Computed values

* MgPb₃SnTe₅ [R3m, rhombohedral]: MACE-MPA-0 (machine-learned potential) bulk modulus B 39 GPa
* Cd₃Hg₂Se₄Te [R3m, rhombohedral]: r2SCAN bulk modulus B 48 GPa
* Y₂Mn₂Ga₂B [C2/m, monoclinic], (100) biaxial strain, ε = -1%: r2SCAN d_max from Ga to its first coordination shell 2.595 Å, out-of-plane strain ε_⊥ for the (100) orientation 0.703 %
* Sr2RhCdN [P4/mmm]: MACE-MPA-0 (machine-learned potential) shear modulus (VRH average) 24.78 GPa, Young's modulus (Voigt–Reuss–Hill average) 63.73 GPa, elastic stiffness c11 80.77 GPa, elastic stiffness c12 8.70 GPa, elastic stiffness c13 36.96 GPa, elastic stiffness c33 168.9 GPa
* W₃Ta₂TiAl₂ [Pm, monoclinic]: r2SCAN volumetric mass density 13.11 g/cm^3, mean NN distance 2.578 Å, cell length a 4.988 Å, lattice constant b 5.089 Å, c 5.067 Å, lattice angle β of the conventional cell 90.74 deg
* KScS₂ [C2, monoclinic]: PBEsol (remark: doubtful) electron band mass 2.43 m_e
* Ga4TeSe3 [P63mc], +1.5% uniaxial strain along [1-100], other dimensions held: LDA E(ε) − E(0) 1.605 meV per atom, axial stress under uniaxial loading (tensile positive) 1.329 GPa
* Ni5Ag2Sb [I4/mmm]: LAK D(E) averaged from about 0.2 eV below to about 0.2 eV above E_F 0.738 states/eV per atom
* TaCo₆Cu [P4/mmm, tetragonal], +3% uniaxial deformation along [001]: r2SCAN D(E) averaged from about 0.2 eV below to about 0.2 eV above E_F 0.672 states/eV per atom, spin polarisation near the Fermi level -81.67 %, highest spin magnetic moment among all atomic sites 1.782 μ_B
* Zr6AlCrO2 [Amm2]: r2SCAN d_max from Zr to its first coordination shell 2.368 Å
* Co₂Cu₅Ni₅ [C2/m, monoclinic], (001) biaxial strain, ε = +1.5%: HSE06 (remark: doubtful: the average over energy may be far from the value at the Fermi level itself, and can even change the other way) D(E) averaged from about 0.4 eV below to about 0.4 eV above E_F 0.268 states/eV per atom
* Ga₅AlAs₂Sb₄ [C2, monoclinic]: PET-MAD-S 1.6 (machine-learned potential) Debye temperature from elastic wave velocities 277.3 K